amorphous phase of HfAl2O5, reaction Al-O + H2 → Al-H + H-O of one molecule with one Al-O bond, for cleavage of one typical Al–O bond of length 1.79 Å, Al center bound to 4 O, departing O bound to 1 Al and 2 Hf, angles at O of 120° and 128° to the bond | r2SCAN+rVV10 (remark: this method missed its lab check on reaction energies; a learned potential made the glass; other bonds change too; the search is unsure in glasses with a metal; the attacked bond doesn't fully break) | ΔrE relative to the infinitely separated molecule and glass, negative if exoergic: 1.97 eV
bare monoclinic HfO2(-111), recoil ejection of O from the surface, kick along the outward normal to the O atom, which has 4 O-Hf bonds to the surface and lies 1.94 Å below the highest atom, 1.31 nm² cell at 0 K, one trajectory after a recoil of 13.7 eV | r2SCAN molecular dynamics | ΔE_pot at 4.26 fs: 1.34 eV | ΔE_pot at 8.87 fs: 3.50 eV | ΔE_pot at 13.15 fs: 5.25 eV | ΔE_pot at 19.19 fs: 7.13 eV | ΔE_pot at 26.17 fs: 8.59 eV | ΔE_pot at 32.69 fs: 9.44 eV
added nitrogen atom in amorphous Ta50Si20N30, one cell, lowest-energy site, 5 × Ta at 2.08, 2.09, 2.12, 2.14, 2.15 Å, zero-point energy not included | PBEsol on rescaled r2SCAN geometries (remark: not checked against measurements; a learned potential made the glass) | energy change per atom on dissolving from N2 gas into the most stable site: -1.81 eV
attack of OH⁻(aq) that breaks the Al–O bond of Al(OH)2(H2O)-OSi(OH)3 (a cluster representing aluminum silicate), hydrolysis in 1 M etchant with 3 extra explicit solvent waters | ωB97M-V/C-PCM//B3LYP-D4 (remark: this method missed its lab check; the change with temperature is unreliable; the metal has fewer neighbors than in many solids, so may react far more easily than its film; the metal may hold too few waters; ωB97M-V's barriers on metals are below measured ones; forms with a further bridge, which can be much lower, were left out) | lg(k/s⁻¹) per bond from Eyring theory at 80 °C and c(etchant) = 1 mol/L: 5.0
gallium(III) nitride (space group P6_3mc), (10-10) cleavage through a layer of interstitial Li, B4 structure, planar density of lithium atoms 1.51/nm², equivalent to 1 in 4 primitive cells of the plane, zero net cell charge, atomic layers 1.84 Å apart at the cleavage plane, each half ending in Ga and N | r2SCAN | largest local moment μ_max in the unrelaxed, widely separated halves: 0.07 μB
2H-aluminum nitride, palladium-on-aluminum substitution, total magnetization (μB): 1 for q = +2, 2 for q = +1 | HISS (remark: such values missed their lab check) | vertical optical emission energy, conduction band to defect, charge +2 before capture: 5.54 eV | vertical excitation energy from the VBM to the defect level, initial charge state +2: 1.08 eV
N2H4* → 2 NH2* on Cp-precovered Ir(111) (1.9 Cp/nm²), cell cross-section 1.61 nm^2 | optB88-vdW//rev-vdW-DF2 (remark: not checked against measurements; the layer rearranges into a lower form than its reference; the layer has a lower arrangement that the search missed) | reaction energy at infinite separation of the adsorbed species: -0.88 eV
4H-SiC (space group P6₃mc) in which Pb replaces 2.78% of the Si atoms (1.3×10²¹ cm⁻³), uncharged dopants in a regular array, each on a hexagonal site next to 4 carbon atoms, r2SCAN lattice as before doping, 3m symmetry at the dopant, SOC ignored | TASK on r2SCAN geometries (remark: not checked against measurements; another form is close in energy, and other methods may prefer it) | free-carrier-to-dopant ratio n_free/N_dop (carriers in host bands): 0.00
amorphous Ga-Zn oxide (Ga:Zn = 1:5), Zn atom (bonded to 4 O at 1.90 to 2.09 Å) (the lower in coupling of 2 such), defect-free, quenched sample 5 | LAK on r2SCAN geometries (remark: such values missed their lab check; a learned potential made the glass) | ⁶⁷Zn quadrupolar coupling constant C_Q: -26.4 MHz
gaseous CH2Ph, name: benzyl radical | binary-encounter-Bethe (BEB) theory on G0W0 levels//ωB97X-D3(BJ) (remark: not checked against measurements) | total ionisation cross section σ_ion for 8 eV electrons: 0.0838 Å² | total ionisation cross section σ_ion for 10 eV electrons: 0.480 Å² | total ionisation cross section σ_ion for 12 eV electrons: 1.29 Å² | total ionisation cross section σ_ion for 15 eV electrons: 3.10 Å² | total ionisation cross section σ_ion for 20 eV electrons: 6.70 Å² | total ionisation cross section σ_ion for 30 eV electrons: 12.0 Å²
transition state of the gas-phase reaction Hf(CH3O)(MeCp)2(CH3) + SiH(NH2)3 → HfH(MeCp)2(CH3) + Si(NH2)3(OCH3), singlet path; second reactant: a molecular model of a hydride on nitride; surface modeled: silicon nitride | ωB97X-D3(BJ) | length of the developing silicon–oxygen bond: 2.39 Å | Mayer bond order of the forming Si-O bond: 0.14
pristine copper (111) substrate, C atom (bonded to 3 H and C; one of 4 alike) of intact adsorbed Zr(NEtMe)4, adsorbed at an areal density of 0.67/nm² | PBEsol ΔSCF on r2SCAN+rVV10 geometries (remark: its lab check passed, but had no case like this; the hole is probably overscreened in this small cell; a charge-transfer final state, so the main line may lie higher) | C 1s core-level binding energy relative to EF (calibrated against one experimental peak): 285.61 eV
an O vacancy with added H near the interface of SiO2 on Si(001) (model 3), 0.3 Å into the Si from interface 1 | HSE06 (remark: one site in one model; shallow levels aren't counted) | most stable defect charge state with the Fermi energy at the top of the silicon valence band: 1 e | stable charge state with the Fermi level at the conduction band minimum of Si: -1 e
amorphous In-Zn oxide (In:Zn = 2:1), Zn atom (bonded to 4 O; to 5 O without the defect; 3.23 Å from the defect) at interstitial H (charge -1; as a hydroxyl; nearest metals Zn at 2.4 Å, Zn at 2.7 Å, Zn at 2.7 Å, In at 2.8 Å and In at 2.9 Å) | LAK on r2SCAN geometries (remark: such values missed their lab check; a learned potential made the glass; it may ionize in a larger cell; metals trap two of the electrons, and in HSE06 such forms are almost never as stable as charge +1; includes a lasting rearrangement of the glass) | ⁶⁷Zn quadrupolar coupling constant C_Q: -16.7 MHz
alpha-Al2O3 (space group R-3c), C on O's site next to Y on Al's site, charge +1, spin 1/2, about C1 symmetry, nucleus: O with 4 Al at 1.84 to 1.99 Å, 2.49 Å from the atom with the most spin | r2SCAN on HSE06 geometries (remark: a lower, rearranged state exists) | eQV_zz/h at the ¹⁷O nucleus: 2.39 MHz | spin-up minus spin-down electron count in the atom's Voronoi cell: 0.062 electrons
Si2H6 on I-precovered Mo(321) (6.3 I/nm²), cell cross-section 1.11 nm^2 | rev-vdW-DF2 (remark: the layer rearranges into a higher form than its reference, and a lower one may exist; an adsorbate has partly split; an adsorbed state may be short-lived; it may split as it lands) | net charge of the adsorbed species by Bader analysis: -0.88 e | work-function difference between the surface with and without the adsorbate: -0.02 eV | top harmonic vibrational frequency of the adsorbed species: 2092 1/cm
clean Si(001)-2×1, strained by +1.5% in its plane, neutral As atom on Si's site, 2.44 nm² cell | r2SCAN+rVV10 (remark: this method missed its lab check; a carrier lies partly on the slab's underside; the reference's carrier lies at the surface, so it depends on that one's depth) | segregation energy from the ninth atomic layer to the top atomic layer (negative if favourable): -1.29 eV | second-layer segregation energy relative to the ninth layer, negative if favourable: -0.34 eV | segregation energy L9 → L3 (between dimer rows), negative if segregation is favoured: -0.09 eV | segregation energy from the ninth atomic layer to the third atomic layer (under a dimer row), negative if favorable: -0.33 eV | E_seg (9th → 4th atomic layer, between the dimer rows), negative when favorable: -0.12 eV | segregation energy from the ninth atomic layer to the fourth atomic layer (under a dimer row), negative if favorable: -0.46 eV
a shorted capacitor of polar (Pca21) ZrO2 (111) between Ru(0001) electrodes, 6 cation planes thick, hcp Ru strained to fit the film, abrupt single-domain model, polarization counted from cubic fluorite, with 1/2 F added for each outermost cation at its top interface, polarized toward the top interface | r2SCAN+rVV10 (remark: not checked against measurements; rough, as the potential in the film isn't linear; the film became distorted at an interface) | n-type Schottky barrier shift at the top interface with respect to the stoichiometric case: 0.10 eV
reaction HF* → F* + H* on Si-terminated tetragonal MoSi2(112) precovered with 9.7 F per nm², cell cross-section 1.24 nm^2 | harmonic transition-state theory on RPBE//rev-vdW-DF2 (remark: the surface itself rearranges; may include a further rebuilding of the surface) | decadic logarithm of the forward rate coefficient in s⁻¹ at 200 °C: 4.8 | decadic logarithm of the forward rate coefficient in s⁻¹ at 300 °C: 6.0 | decadic logarithm of the forward rate coefficient in s⁻¹ at 400 °C: 6.9 | log10(k_rev/s⁻¹) at 300 °C, per site at unit coverages: 2.2 | log10 of the probability of reaction per impinging gas molecule at 300 °C, provided the layer does not block it: -8.2
amorphous In-Zn oxide (In:Zn = 5:1), O atom (bonded to 4 In; 2.70 Å from the defect) at an O vacancy holding one H (charge +1; as H on metal; the missing O was bonded to 4 In; nearest metals In at 2.0 Å, In at 2.3 Å, In at 2.5 Å, In at 2.9 Å and Zn at 3.4 Å) | HSE06 on r2SCAN geometries (remark: such values missed their lab check; a learned potential made the glass) | ¹⁷O quadrupole coupling constant (C_Q): 4.28 MHz
amorphous In-Zn oxide (In:Zn = 1:3), Zn atom (bonded to 4 O; 2.41 Å from the defect) at interstitial H (charge -1; as H on metal; nearest metals Zn at 1.6 Å, In at 1.9 Å, Zn at 2.4 Å, Zn at 3.1 Å and Zn at 3.4 Å) | HSE06 on r2SCAN geometries (remark: such values missed their lab check; a learned potential made the glass; usually not the lowest form at this charge; the sign means little, as η is near 1) | ⁶⁷Zn quadrupolar coupling constant C_Q: 30.5 MHz
IGZO (space group P2/m), complex of a lithium-on-zinc substitution and a hafnium-on-indium substitution, Ga and Zn ordered in rows, charge +1, spin 1/2, on the In site with 6 O at a mean 2.19 Å, about C1 symmetry, nucleus: Ga with 5 O at 1.86 to 2.11 Å, 1.97 Å from the atom with the most spin, the lower in isotropic coupling's size of 2 such | r2SCAN on HSE06 geometries | ⁶⁹Ga quadrupole coupling constant: 18.2 MHz | spin-up minus spin-down electron count in the atom's Voronoi cell: -0.009 electrons
amorphous In-Ga mixed oxide with a molar In-to-Ga ratio of 1:2, O atom (bonded to 1 In and 2 Ga; 2.75 Å from the defect) at an O vacancy holding one H (charge -1; as H on metal; the missing O was bonded to 1 In and 2 Ga; nearest metals Ga at 1.5 Å, In at 1.6 Å, Ga at 2.3 Å, Ga at 3.3 Å and In at 3.4 Å) | r2SCAN (remark: such values missed their lab check; a learned potential made the glass; metals trap two of the electrons, and in HSE06 such forms are almost never as stable as charge +1) | ¹⁷O quadrupole coupling constant (C_Q): 5.07 MHz | electric-field-gradient (EFG) asymmetry η: 0.71
zinc-blende gallium(III) arsenide (space group F-43m), complex of a tellurium-on-arsenic substitution and a gallium-on-arsenic antisite, charge state -1 | r2SCAN | Bader partial charge q on one gallium atom lying 1.5 Å from the defect center: 0.41 e | Bader partial charge q on one gallium atom lying 2.0 Å from the defect center: -0.05 e | 2-atom average of the Ga net atomic charge (Bader) at 3.1 Å from the defect center: 0.45 e | 2-atom average of the Ga net atomic charge (Bader) at 3.3 Å from the defect center: 0.64 e | 2-atom average of the As net atomic charge (Bader) at 3.5 Å from the defect center: -0.68 e | Bader partial charge q on one gallium atom lying 4.2 Å from the defect center: 0.44 e
polar orthorhombic (Pca21) ZrO2 with Si on 3.12% of the cation sites and Ce on 3.12% of the cation sites, stress-free, one quasi-random Zr30SiCeO64 cell, single domain, axis 1 the long one and 3 along the polarization as counted from fluorite | PBEsol (remark: not checked against measurements) | elastic stiffness C11: 324 GPa | elastic stiffness C22: 364 GPa | elastic stiffness C33: 361 GPa | elastic stiffness C23: 128 GPa | elastic stiffness C13: 106 GPa | elastic stiffness C12: 130 GPa
dissociation of adsorbed CH3CHCH3 into CH3CCH3* and H* on Al-terminated NiAl(100) | rev-vdW-DF2 (remark: this method missed its lab check) | reaction barrier measured from the adsorbed reactant: 1.21 eV
extra Bi atom in porous organosilicate glass (SiCOH) with two methyl groups to three Si, charge state +2, ground-state site in each structural model, averaged over models | r2SCAN (remark: the glass is a bond-switching model) | net Bader charge of Bi: 1.47 e | total spin magnetic moment: 1 μB
bare (110)-oriented RuAl surface, ordered monolayer of the thiol C11H24OS (R-SH → RS* + ½ H2, R = 11-hydroxyundecyl), molecular coverage 3.19 nm⁻², 2 per periodic cell | r2SCAN+rVV10 on rev-vdW-DF2 geometries (remark: this kind of calculation missed its lab check; r2SCAN+rVV10's magnetism here may be an artefact; such changes were mostly too negative) | coating-induced work function change: -1.16 eV
sinoite (disilicon dinitride oxide), iron-on-silicon substitution, total magnetization (μB): 3 for q = +1, 4 for q = 0 | HISS (remark: the spin is unsure; such values missed their lab check) | relaxation energy in charge state +1, from the equilibrium geometry of charge state 0: 0.86 eV | S (q = +1, from the q = 0 geometry): 12 | effective phonon energy ħΩ in charge state +1, along the +1/0 configuration coordinate: 63 meV | relaxation energy in charge state 0, from the equilibrium geometry of charge state +1: 0.97 eV | S (q = 0, from the q = +1 geometry): 12 | effective phonon energy ħΩ in charge state 0, along the +1/0 configuration coordinate: 70 meV
TS1 of aqueous In-As oxidation by H2O2 in the InAs cluster model In(OH)2(H2O)-AsH2, 4 further explicit waters, etchant at 1 mol/L, multistep oxidation; at this point: As-O forms, O-O breaks and 2 H transfers | B3LYP-D4/C-PCM | In–As(leaving group) distance: 2.592 Å | magnitude of the imaginary frequency ν‡: 553 1/cm
gas-phase reaction SiCl(CH3)3 + CH3SH → Si(CH3)3(SCH3) + HCl | PW6B95-D3(BJ)//ωB97X-D3(BJ) | ΔrH(298 K): 49.6 kJ mol⁻¹
substitutional chlorine impurity (Cl_O) in an amorphous oxide of Ga and Zn in the atomic ratio 1:1, O site originally coordinated by two Ga at 1.86 and 1.87 Å and one Zn at 1.93 Å | HISS (remark: a learned potential made the glass; not checked against measurements; one site in one model) | reaction energy Er for occupying the vacant O site from ½Cl2 (charge state going from 0 to +1, electron chemical potential at the CBM, negative if downhill): -1.19 eV | reaction energy Er for occupying the vacant O site from ½Cl2 (charge state going from +2 to +1, electron chemical potential at the CBM, negative if downhill): -3.09 eV